Calculated properties

1. scheelite-type lutetium orthovanadate: the Bethe-Salpeter equation (on r2SCAN's bands) total oscillator strength of the lowest bright exciton 0.41 per nm³, exciton singlet–triplet splitting 144.3 meV, lowest bright exciton oscillator strength for optimally polarised light 1.2 per nm³, S1 exciton binding energy (BSE) 0.991 eV, E(first bright exciton) − E(S1) 399 meV